First-principles data

N12 predicts that PbHg5S2Te4 (P3m1) has a calculated band gap of 0.00 eV.